Calculated properties

crystal, system, method, remark, mean length of the stretching bonds [Å]
amorphous SiO2 surface model (OH coverage = 4.1 nm⁻²), "band of the symmetric C-H stretch of CH3 bonded to C (mixed with the antisymmetric C-H stretch of CH2 bonded to C and N; the higher in wavenumber of 2 such; one mode per cell) at the reacting site before the step (O)2Hf(NEtMe)2* + H2O → (O)2Hf(NEtMe)(OH)* + HNEtMe (earlier: Hf(NEtMe)4 binds at O-H and loses NEtMe as HNEtMe, then the grafted group loses NEtMe as HNEtMe to another O-H), cell area 1.5 nm²", rev-vdW-DF2, "one small patch, and a learned potential made the glass", 1.101